Relaxed structures from a DFT study of these cases:
- Al on Ga's site with added F near the interface of amorphous HfO2 on amorphous InGaZnO4
- Al on Ga's site near the interface of amorphous HfO2 on amorphous InGaZnO4

They can include metastable forms and reference structures, such as a clean host or a free molecule. Learned potentials proposed many of the starting structures, and made any amorphous part.

A periodic cell (AlFGa19Hf40In20O160Zn20, charge -1), relaxed in HSE06:
261
Lattice="11 0 0 0 11 0 0 0 26.3517" pbc="T T T"
O 7.873 1.056 0.053
O 6.054 8.406 0.113
In 1.721 9.316 0.243
O 4.371 5.724 0.433
O 5.184 0.086 0.463
Ga 0.877 4.34 0.718
O 3.433 8.277 0.666
In 9.527 2.155 0.882
O 10.395 5.611 0.885
Zn 5.24 2.023 1.003
O 0.195 7.978 1.125
O 7.663 9.786 1.516
Zn 6.981 7.486 1.593
O 7.191 5.415 1.695
In 4.851 9.563 1.803
In 1.886 1.044 1.905
In 9.707 9.552 1.867
O 0.75 10.3 1.852
O 0.801 2.863 2.001
O 1.852 5.387 1.97
Zn 7.282 0.599 2.062
O 3.656 2.148 2.196
Ga 9.008 5.514 2.225
In 3.646 6.606 2.205
O 8.787 7.45 2.31
O 6.63 2.423 2.358
Ga 0.655 6.775 2.462
O 9.269 0.881 2.649
O 9.252 3.67 2.625
O 5.363 7.754 2.777
O 3.216 10.45 2.796
Zn 2.951 3.774 2.896
Zn 6.203 4.208 2.936
O 1.984 7.838 3.116
O 5.862 10.848 3.381
O 4.5 4.891 3.459
O 10.471 5.932 3.631
Ga 1.657 9.631 3.567
Zn 4.238 0.925 3.703
Zn 8.183 2.451 3.845
In 0.113 3.855 3.792
O 10.3 9.301 3.923
O 1.235 0.614 4.094
O 7.672 6.001 4.535
In 9.125 7.605 4.52
In 10.214 0.368 4.601
O 1.999 4.031 4.578
In 5.806 7.206 4.749
Ga 6.859 10.392 4.828
O 3.7 6.868 4.921
O 6.782 3.293 5.002
O 7.299 8.662 4.965
O 8.195 0.676 5.225
O 10.197 2.642 5.177
O 3.754 1.7 5.39
O 2.137 9.476 5.405
In 3.627 4.877 5.538
Ga 7.261 4.822 5.888
Zn 5.457 2.154 6.039
In 2.05 0.606 6.1
Ga 3.028 8.046 6.115
O 5.987 0.099 6.294
O 5.647 5.634 6.295
O 9.914 7.502 6.464
O 0.003 10.728 6.495
O 4.776 8.477 6.717
Zn 0.392 8.788 6.798
Ga 10.621 3.046 6.931
Ga 7.761 0.956 7.095
O 1.816 7.439 7.325
O 0.074 4.761 7.386
O 8.34 4.863 7.379
O 3.299 4.607 7.549
Ga 4.919 10.147 7.471
O 0.999 1.926 7.567
Ga 9.753 6.079 7.572
O 6.493 2.247 7.681
Zn 5.576 6.967 7.74
O 3.182 10.722 7.735
O 9.204 2.155 7.776
O 8.524 10.559 8.01
Zn 1.723 5.646 8.092
In 10.435 0.368 8.448
O 7.235 7.255 8.661
O 0.662 9.517 8.841
In 7.793 3.462 8.938
O 5.867 10.434 8.971
Zn 1.974 2.347 9.138
In 7.615 9.175 9.22
Ga 4.18 4.612 9.268
O 4.529 6.513 9.291
O 10.291 6.616 9.301
Ga 2.43 10.054 9.318
Zn 5.467 1.441 9.365
O 3.885 2.766 9.488
O 6.109 4.518 9.991
Ga 10.953 8.279 10.044
O 2.422 5.463 10.081
O 3.677 8.999 10.148
O 2.006 0.529 10.259
O 7.135 1.972 10.293
O 10.069 0.876 10.401
O 9.323 8.963 10.529
O 9.033 3.937 10.589
In 6.351 6.64 10.559
Ga 3.169 7.212 10.607
Ga 9.64 5.666 10.765
O 1.33 2.861 10.905
O 6.544 8.78 11.017
O 4.849 0.72 11.066
O 1.369 7.827 11.092
Ga 5.042 9.904 11.194
In 8.298 0.697 11.375
In 3.283 1.925 11.513
Zn 0.572 0.402 11.584
Ga 1.727 4.493 11.608
O 8.208 6.426 11.595
Zn 6.765 3.374 11.71
O 0.002 5.191 11.898
O 4.572 6.831 11.912
O 3.499 4.005 12.114
In 9.943 3.217 12.437
In 8.799 8.445 12.525
O 0.144 9.793 12.595
F 2.719 9.17 12.748
O 7.92 2.169 12.897
Ga 4.451 5.306 12.908
Al 1.157 8.325 12.986
O 5.147 10.027 13.047
O 8.189 10.501 13.007
O 6.173 4.561 13.146
O 10.796 1.503 13.161
O 2.688 1.083 13.3
O 10.531 7.433 13.302
O 2.045 6.656 13.442
O 1.16 3.869 13.587
Zn 7.809 5.775 13.679
Zn 5.815 8.416 13.664
O 7.464 7.638 13.853
O 9.418 4.57 13.972
Zn 3.571 10.459 14.048
Zn 10.236 10.69 13.975
Hf 0.263 5.716 14.116
Hf 1.419 2.08 14.457
Hf 7.394 0.925 14.617
O 4.265 5.502 14.745
O 1.572 8.631 14.911
O 5.628 2.229 15.08
Hf 2.957 7.132 15.283
O 4.71 8.209 15.304
Hf 5.679 4.217 15.38
O 8.92 10.859 15.421
O 0.63 0.282 15.521
O 7.357 5.17 15.644
O 8.413 2.332 15.704
O 6.099 10.827 15.81
O 2.85 2.574 15.859
O 0.072 2.764 15.931
O 1.67 5.619 15.856
O 10.216 5.994 15.897
O 3.348 10.706 15.971
Hf 9.191 4.251 16.163
Hf 4.502 1.232 16.527
Hf 9.971 1.137 16.574
Hf 1.265 9.678 16.691
Hf 5.805 9.023 16.811
O 7.484 8.038 16.957
O 2.408 7.817 17.2
O 10.773 8.227 17.209
O 5.409 4.278 17.332
Hf 0.589 6.382 17.437
Hf 1.744 3.332 17.469
O 10.873 4.321 17.645
O 10.431 10.584 17.838
O 8.312 4.618 17.945
O 5.074 7.393 17.928
O 5.821 1.458 18.059
Hf 6.728 6.084 18.152
Hf 9.014 8.737 18.165
O 9.315 1.975 18.302
O 3.454 2.274 18.264
O 2.271 10.256 18.319
O 5.074 9.909 18.544
O 2.087 5.117 18.57
O 7.931 10.389 18.602
O 1.016 1.963 18.659
Hf 3.504 8.49 19.015
Hf 5.195 3.203 19.144
O 8.101 7.16 19.211
Hf 9.809 3.782 19.296
O 10.575 6.093 19.332
Hf 9.635 0.421 19.642
Hf 2.53 0.821 19.666
O 5.821 5.275 19.703
O 1.641 7.759 19.721
Hf 6.285 0.244 19.759
O 9.948 8.895 20.008
O 6.81 2.491 20.174
O 4.527 1.256 20.378
Hf 1.363 5.747 20.375
O 8.616 4.768 20.543
O 0.481 0.154 20.608
O 2.953 9.91 20.622
O 0.405 4.016 20.734
O 4.239 7.585 20.672
O 9.673 2.2 20.757
O 4.154 3.816 20.793
O 8.087 0.171 20.946
Hf 9.247 6.683 20.911
Hf 0.77 9.107 21.053
O 2.249 1.977 21.382
O 5.971 9.906 21.453
Hf 4.658 5.706 21.59
Hf 7.509 3.537 21.733
O 0.148 7.005 21.765
Hf 0.361 2.224 21.864
O 7.896 7.815 21.873
O 2.533 5.909 21.989
Hf 4.165 9.205 22.247
Hf 4.103 2.314 22.31
O 6.498 5.202 22.287
Hf 7.886 9.766 22.397
O 2.063 8.67 22.613
O 10.059 9.539 22.588
O 4.017 0.208 22.841
O 6.14 2.416 22.881
O 8.94 5.631 22.869
O 5.079 7.376 23.096
O 4.137 4.272 23.211
O 8.682 2.897 23.257
Hf 1.526 6.942 23.445
O 0.589 0.808 23.455
O 0.376 3.377 23.524
Hf 7.239 6.715 23.561
O 8.499 0.104 24.02
O 7.244 8.754 24.12
O 3.241 2.099 24.291
Hf 9.677 4.415 24.344
Hf 10.387 10.409 24.378
O 3.957 9.256 24.504
O 6.109 0.304 24.569
Hf 7.29 1.992 24.573
O 0.089 6.014 24.599
O 2.954 6.332 24.699
Hf 4.112 0.229 24.862
O 5.886 5.835 24.892
O 0.61 8.628 24.902
Hf 1.187 2.059 24.996
Hf 3.992 4.356 25.171
O 8.489 6.346 25.262
Hf 4.576 7.417 25.318
O 8.229 3.598 25.606
O 5.553 3.071 25.734
Hf 7.272 10.023 25.783
O 10.783 0.809 25.921
O 10.734 3.34 25.941
Hf 10.153 7.271 25.864
O 9.298 9.242 25.893
O 2.248 3.69 25.993
O 2.369 0.371 26.113
Zn 6.841 4.814 26.25

A periodic cell (AlFGa19Hf40In20O160Zn20, charge -1), relaxed in HSE06:
261
Lattice="11 0 0 0 11 0 0 0 26.3517" pbc="T T T"
O 7.91 1.091 0.069
O 6.049 8.425 0.116
In 1.722 9.327 0.234
O 4.354 5.739 0.435
O 5.209 0.096 0.482
Ga 0.844 4.33 0.714
O 3.427 8.287 0.67
In 9.599 2.096 0.926
O 10.383 5.603 0.865
Zn 5.236 2.033 1.012
O 0.194 7.967 1.126
O 7.67 9.79 1.516
Zn 6.964 7.463 1.568
O 7.18 5.401 1.674
In 4.855 9.557 1.801
In 1.888 1.029 1.899
In 9.702 9.517 1.867
O 0.746 10.285 1.859
O 0.743 2.82 1.976
O 1.832 5.357 1.978
Zn 7.276 0.598 2.061
O 3.639 2.144 2.196
Ga 8.996 5.495 2.198
In 3.63 6.603 2.201
O 8.766 7.428 2.303
O 6.596 2.397 2.412
Ga 0.645 6.76 2.46
O 9.234 3.658 2.621
O 9.259 0.864 2.681
O 5.354 7.735 2.772
O 3.216 10.44 2.803
Zn 2.948 3.776 2.877
Zn 6.209 4.203 2.92
O 1.98 7.817 3.111
O 5.86 10.819 3.389
O 4.507 4.865 3.457
O 10.459 5.914 3.62
Ga 1.657 9.613 3.554
Zn 4.256 0.927 3.689
In 0.094 3.834 3.783
Zn 8.177 2.436 3.862
O 10.278 9.262 3.922
O 1.22 0.591 4.092
O 7.653 5.949 4.529
In 9.099 7.564 4.509
In 10.195 0.329 4.596
O 1.982 3.989 4.56
In 5.786 7.153 4.733
Ga 6.845 10.343 4.834
O 3.677 6.806 4.902
O 7.276 8.611 4.974
O 6.795 3.239 5.056
O 8.181 0.618 5.245
O 10.168 2.612 5.16
O 3.755 1.691 5.378
O 2.095 9.428 5.4
In 3.624 4.813 5.525
Ga 7.255 4.79 5.904
In 2.036 0.595 6.066
Zn 5.446 2.12 6.059
Ga 2.995 7.987 6.083
O 5.975 0.043 6.314
O 5.633 5.595 6.293
O 9.882 7.456 6.46
O 10.97 10.689 6.486
O 4.746 8.422 6.687
Zn 0.365 8.738 6.753
Ga 10.6 2.998 6.914
Ga 7.738 0.914 7.094
O 1.79 7.367 7.293
O 0.058 4.711 7.359
O 8.318 4.843 7.41
Ga 4.88 10.085 7.442
O 0.987 1.889 7.537
O 3.279 4.487 7.526
Ga 9.757 6.035 7.573
O 6.465 2.178 7.714
Zn 5.559 6.934 7.728
O 3.158 10.704 7.673
O 9.179 2.115 7.762
Zn 1.72 5.569 8.056
O 8.46 10.528 8.061
In 10.4 0.316 8.423
O 7.179 7.235 8.716
O 0.6 9.435 8.789
In 7.779 3.406 8.951
O 5.777 10.312 9.003
Zn 1.987 2.271 9.104
Ga 4.182 4.526 9.235
O 4.505 6.397 9.23
Ga 2.346 9.991 9.203
O 10.309 6.557 9.309
In 7.609 9.126 9.286
Zn 5.454 1.373 9.392
O 3.901 2.69 9.492
O 3.595 8.846 9.883
O 6.11 4.447 9.996
O 2.358 5.389 10.046
Ga 10.971 8.219 10.051
O 2.026 0.463 10.181
O 7.101 1.909 10.307
O 10.07 0.835 10.361
Ga 3.135 7.097 10.532
O 9.336 8.884 10.531
O 9.016 3.881 10.61
In 6.313 6.561 10.58
Ga 9.63 5.605 10.764
O 1.361 2.773 10.888
Ga 4.912 9.786 10.867
O 4.798 0.573 11.084
O 1.423 7.876 11.126
O 6.439 8.761 11.096
In 8.309 0.671 11.371
Zn 0.598 0.486 11.535
In 3.294 1.877 11.501
Ga 1.698 4.411 11.606
O 8.197 6.387 11.582
Zn 6.753 3.334 11.726
O 4.52 6.707 11.8
O 0.002 5.176 11.904
O 3.488 3.959 12.102
In 9.834 3.213 12.539
In 8.799 8.359 12.517
F 3.92 9.286 12.538
O 0.411 9.877 12.595
O 7.921 2.134 12.89
Ga 4.435 5.268 12.902
O 8.441 10.402 12.912
Al 1.137 8.317 12.998
O 10.831 1.544 13.139
O 6.162 4.535 13.15
O 2.742 1.097 13.32
O 10.552 7.476 13.326
O 2.075 6.733 13.412
O 1.189 3.892 13.605
Zn 5.937 8.851 13.618
O 5.823 10.777 13.592
Zn 7.729 5.811 13.718
O 7.362 7.673 13.782
Zn 10.251 10.703 13.891
O 9.4 4.642 13.983
Hf 0.305 5.723 14.126
Zn 3.912 10.727 14.076
Hf 1.438 2.082 14.48
Hf 7.23 0.833 14.595
O 4.289 5.556 14.73
O 1.79 8.796 14.738
O 5.588 2.262 15.157
Hf 3.058 7.243 15.226
O 4.798 8.373 15.233
Hf 5.672 4.246 15.415
O 8.873 10.878 15.355
O 0.607 0.313 15.49
O 8.399 2.405 15.697
O 7.341 5.226 15.662
O 1.703 5.755 15.796
O 2.832 2.614 15.898
O 0.068 2.777 15.924
O 10.242 6.021 15.883
O 3.386 10.791 15.982
Hf 9.18 4.261 16.161
O 6.159 10.947 16.157
Hf 9.899 1.162 16.509
Hf 4.538 1.288 16.649
Hf 1.369 9.76 16.622
Hf 5.842 9.07 16.849
O 7.529 8.089 16.939
O 2.478 7.922 17.124
O 10.848 8.302 17.131
O 5.402 4.321 17.356
Hf 0.616 6.435 17.392
Hf 1.74 3.348 17.502
O 10.892 4.361 17.625
O 10.401 10.637 17.822
O 8.316 4.663 17.941
O 5.088 7.444 17.92
Hf 6.753 6.13 18.148
Hf 9.068 8.806 18.126
O 5.863 1.554 18.173
O 9.324 2.029 18.273
O 3.47 2.312 18.312
O 2.275 10.332 18.306
O 2.102 5.168 18.538
O 5.076 9.964 18.604
O 7.949 10.413 18.633
O 1.025 2.02 18.732
Hf 3.519 8.551 19.015
Hf 5.223 3.279 19.199
O 8.116 7.221 19.188
Hf 9.82 3.828 19.277
O 10.596 6.144 19.294
Hf 9.644 0.489 19.615
Hf 2.541 0.869 19.706
O 5.823 5.348 19.707
O 1.661 7.805 19.69
Hf 6.302 0.292 19.795
O 9.977 8.882 19.988
O 6.83 2.595 20.252
Hf 1.373 5.792 20.347
O 4.546 1.308 20.435
O 8.627 4.834 20.509
O 0.478 0.186 20.61
O 2.949 9.956 20.626
O 9.688 2.26 20.73
O 0.413 4.073 20.734
O 4.25 7.646 20.672
O 4.138 3.875 20.811
Hf 9.26 6.745 20.861
O 8.113 0.212 20.958
Hf 0.776 9.144 21.041
O 2.256 2.015 21.422
O 5.988 9.943 21.485
Hf 4.655 5.763 21.589
O 0.153 7.033 21.747
Hf 7.572 3.631 21.779
Hf 0.359 2.276 21.865
O 7.924 7.838 21.886
O 2.538 5.956 21.97
Hf 4.127 2.365 22.328
O 6.481 5.256 22.29
Hf 4.168 9.246 22.257
Hf 7.898 9.794 22.396
O 2.066 8.703 22.609
O 10.076 9.559 22.581
O 4.03 0.247 22.86
O 6.178 2.49 22.925
O 8.9 5.575 22.857
O 5.067 7.417 23.1
O 8.776 2.856 23.234
O 4.132 4.312 23.223
Hf 1.526 6.968 23.427
O 0.584 0.838 23.453
O 0.422 3.412 23.532
Hf 7.24 6.741 23.567
O 8.515 0.12 24.029
O 7.243 8.787 24.121
O 3.256 2.134 24.317
Hf 9.689 4.423 24.332
Hf 10.405 10.42 24.371
Hf 7.357 1.993 24.548
O 3.959 9.291 24.515
O 6.128 0.337 24.588
O 0.084 6.034 24.575
O 2.939 6.362 24.701
Hf 4.133 0.261 24.876
O 5.88 5.878 24.896
O 0.618 8.645 24.896
Hf 1.196 2.071 24.991
Hf 3.967 4.371 25.178
O 8.494 6.408 25.243
Hf 4.565 7.44 25.312
O 8.18 3.66 25.513
O 5.519 3.117 25.785
Hf 10.16 7.286 25.848
Hf 7.281 10.039 25.787
O 10.824 0.789 25.934
O 10.702 3.319 25.933
O 9.31 9.259 25.894
O 2.222 3.707 26
O 2.39 0.379 26.126
Zn 6.782 4.792 26.238
